## acetone adsorbed on fluorinated monoclinic HfO2(-111), with 18.3 F per nm², associative (non-dissociative) adsorption at 0.76 nm⁻²
r²SCAN+rVV10 results
remark: the surface is metastable, as it has a lower form; a bond of the surface opens
shortest bond from adsorbate O to surface Hf: 2.17 Å
largest change in C-O bond length on adsorption: 0.028 Å
largest change in C-C bond length on adsorption: -0.028 Å